## trigonal Mg$_2$Al$_2$Se$_3$Te$_2$ (space group #164)
r2SCAN+D3(BJ) results
effective mass of electrons: 0.32 m0

## cubic RuRhP (space group #216)
PBEsol results
K$_0$: 258 GPa